r²SCAN gives monoclinic Ag3Rh(PO4)2 [C2/m] a 4d-projected electron count per Ag site in the occupied bands of 9.9, a silver 4d band centre (filled states only, valence band top at zero) of -2.26 eV, a 4d-projected electron count per Rh site in the occupied bands of 7.3, a rhodium 4d band centre (filled states only, valence band top at zero) of -2.26 eV, a 3p-projected electron count per P site in the occupied bands of 1.1 and a phosphorus 3p band centre (filled states only, valence band top at zero) of -6.78 eV.

r²SCAN gives Sr2MgRhO6 [I4/m] a 4d-projected electron count per Rh site in the occupied bands of 6.4, a rhodium 4d band centre (filled states only, valence band top at zero) of -4.92 eV, a 2p-projected electron count per O site in the occupied bands of 5.1 and an oxygen 2p band centre (filled states only, valence band top at zero) of -2.11 eV.

r²SCAN gives tetragonal VNi12Sn3 [P4/mmm] a 5p-projected electron count per Sn site in the occupied bands of 3.0 and a centre of gravity of the occupied Sn 5p states with respect to the Fermi energy of -4.76 eV.

r²SCAN predicts that tetragonal Sc2MnCo5B2 [P4/mbm] has a 3d-projected electron count per Sc site in the occupied bands of 2.0, a centre of gravity of the occupied Sc 3d states with respect to the Fermi energy of -2.35 eV, a 3d-projected electron count per Mn site in the occupied bands of 5.7, a centre of gravity of the occupied Mn 3d states with respect to the Fermi energy of -2.29 eV, a 3d-projected electron count per Co site in the occupied bands of 7.9 and a centre of gravity of the occupied Co 3d states with respect to the Fermi energy of -1.98 eV.

r²SCAN predicts that trigonal CaAg3Zn8 [P3m1] has a 4d-projected electron count per Ag site in the occupied bands of 9.9, a centre of gravity of the occupied Ag 4d states with respect to the Fermi energy of -5.08 eV, a 3d-projected electron count per Zn site in the occupied bands of 10 and a centre of gravity of the occupied Zn 3d states with respect to the Fermi energy of -7.93 eV.

r²SCAN+rVV10 gives trigonal Mg5O(OH)8 [P-3m1] a 2p-projected electron count per O site in the occupied bands of 5.3, an oxygen 2p band centre (filled states only, valence band top at zero) of -2.61 eV, a 1s-projected electron count per H site in the occupied bands of 0.3 and a hydrogen 1s band centre (filled states only, valence band top at zero) of -5.80 eV.

r²SCAN+rVV10 gives triclinic Cd(C4H3N2Cl)2(SCN)2 [P-1] a 4d-projected electron count per Cd site in the occupied bands of 10, a cadmium 4d band centre (filled states only, valence band top at zero) of -6.85 eV, a 2p-projected electron count per C site in the occupied bands of 2.4, a carbon 2p band centre (filled states only, valence band top at zero) of -5.22 eV, a 2p-projected electron count per N site in the occupied bands of 3.6 and a nitrogen 2p band centre (filled states only, valence band top at zero) of -3.92 eV.

r²SCAN predicts that trigonal Sc3Pt2Zn [P-3m1] has a 3d-projected electron count per Sc site in the occupied bands of 1.9, a centre of gravity of the occupied Sc 3d states with respect to the Fermi energy of -2.59 eV, a 5d-projected electron count per Pt site in the occupied bands of 9.0, a centre of gravity of the occupied Pt 5d states with respect to the Fermi energy of -3.86 eV, a 3d-projected electron count per Zn site in the occupied bands of 9.9 and a centre of gravity of the occupied Zn 3d states with respect to the Fermi energy of -7.56 eV.

r²SCAN+rVV10 predicts that hexagonal lead monotelluride (PbTe) [P63/mmc] has a 6s-projected electron count per Pb site in the occupied bands of 2.0, a lead 6s band centre (filled states only, valence band top at zero) of -8.17 eV, a 6p-projected electron count per Pb site in the occupied bands of 1.8, a 5s-projected electron count per Te site in the occupied bands of 1.8, a tellurium 5s band centre (filled states only, valence band top at zero) of -11.20 eV and a 5p-projected electron count per Te site in the occupied bands of 4.4.

r²SCAN+U gives orthorhombic Na4Ni(P2O7)F2 [Imma] a 2p-projected electron count per F site in the occupied bands of 5.8 and a fluorine 2p band centre (filled states only, valence band top at zero) of -2.53 eV.

r²SCAN predicts that tetragonal Sr2MgSn8 [P4/mmm] has a 5s-projected electron count per Sn site in the occupied bands of 1.7, a centre of gravity of the occupied Sn 5s states with respect to the Fermi energy of -6.91 eV, a 5p-projected electron count per Sn site in the occupied bands of 2.7 and a centre of gravity of the occupied Sn 5p states with respect to the Fermi energy of -2.57 eV.

r²SCAN gives RbBaSiO3(OH) [P21] a 3p-projected electron count per Si site in the occupied bands of 1.0, a silicon 3p band centre (filled states only, valence band top at zero) of -3.39 eV, a 2p-projected electron count per O site in the occupied bands of 5.3 and an oxygen 2p band centre (filled states only, valence band top at zero) of -2.01 eV.